DFT results

Crystal  System  Functional  Remark  Result
amorphous InGaZnO_x (In/Ga/Zn molar ratio 2/1/2)  In atom (bonded to 6 O at 2.10 to 2.58 Å), undefected host, quenched structure no. 6  LAK on r2SCAN geometries  such values missed their lab check, which had only other elements; a learned potential made the glass  C_Q(¹¹⁵In) 157 MHz
amorphous indium-zinc oxide (2:1 In:Zn)  In atom (bonded to 5 O; 2.56 Å from the defect) at interstitial H (charge -1; as a hydroxyl; nearest metals In at 2.4 Å, In at 2.5 Å, In at 2.6 Å, Zn at 2.6 Å and In at 2.9 Å)  HSE06 on r2SCAN geometries  such values missed their lab check, which had only other elements; a learned potential made the glass; the structure isn't a minimum in HSE06; it may ionize in a larger cell; metals trap two of the electrons, and in HSE06 such forms are almost never as stable as charge +1; includes a lasting rearrangement of the glass  C_Q(¹¹⁵In) -177 MHz
amorphous InGaZnO_x (In/Ga/Zn molar ratio 1/2/1)  In atom (bonded to 5 O at 2.05 to 2.46 Å), undefected host, quenched structure no. 5  LAK on r2SCAN geometries  such values missed their lab check, which had only other elements; a learned potential made the glass  C_Q(¹¹⁵In) 328 MHz
amorphous indium-zinc oxide (5:1 In:Zn)  In atom (bonded to 4 O and 1 H; to 5 O without the defect; 1.99 Å from the defect) at an O vacancy with one H 3.7 Å away (charge -1; as H on metal; the missing O was bonded to 3 In; the metals nearest to the vacant site are In at 1.9 Å, In at 2.0 Å, In at 2.4 Å, In at 2.7 Å and Zn at 4.0 Å)  r²SCAN  such values missed their lab check, which had only other elements; a learned potential made the glass; the structure isn't a minimum in HSE06; it may ionize in a larger cell; metals trap two of the electrons, and in HSE06 such forms are almost never as stable as charge +1  C_Q(¹¹⁵In) 188 MHz; EFG asymmetry parameter η 0.89